- YScCuAg (F-43m), on the lattice of YScAuAg: vdW-DF3-opt1 theoretical bandgap energy 0.00 eV
- tetragonal Ca2 Si1 Te4 (I-42m, no. 121): PBEsol+SOC theoretical bandgap energy 1.28 eV
- monoclinic SbSBr (antimony sulfide bromide) (C2/m, no. 12), under 2 GPa pressure: DD-r²SCANH theoretical bandgap energy 2.27 eV; vs measured: SbSBr (Pnma) at ambient pressure: band gap = 2.2 eV (single crystal, photoconductivity spectrum)
- trigonal Mo1 N4 Ru2 Ti1 (P3m1, no. 156): vdW-DF-cx theoretical bandgap energy 0.00 eV